Crystal	Space group	Case	Theory	Cleaving energy [J m-2]
HfSSe	#156	atomically thin sheet, 2L	SevenNet-0+D3(BJ) (machine-learned potential)	0.5
Ga2TeSe	R3m	sheet, 1 layer	SevenNet-0+D3(BJ) (machine-learned potential)	0.3
Mg3ICl5	P31m	sheet, 1 layer	PET-OMAD-S+D3(BJ) (machine-learned potential)	0.3
BiSb₃Te₆	#8	atomically thin sheet, number of layers: 1	PBE+D3(BJ)	0.7